C7 Ge1 Si6 (R3m) / PBEsol / elastic constant C13: 59.11 GPa / elastic constant C33: 529.2 GPa / elastic constant C44: 154.5 GPa / Poisson's ratio (Hill average): 0.174 / Vickers hardness (empirical estimate): 27.20 GPa / longitudinal speed of sound in a polycrystal: 11.18 km/s